Computed values

r2SCAN+D3(BJ) run on Mg2AsPS6 [R3, #146] finished: C13 = 6.59 GPa, C33 = 33.23 GPa, C44 = 8.59 GPa, Poisson's ratio νH in the Hill approximation = 0.230
DFT-PBEsol run on BaScS2F [P4/mmm, #123] finished: C13 = 34.22 GPa, C33 = 169.6 GPa, C44 = 40.65 GPa, Poisson's ratio νH in the Hill approximation = 0.243, longitudinal acoustic velocity (polycrystalline average) = 5.772 km s⁻¹, vt (polycrystal) = 3.365 km s⁻¹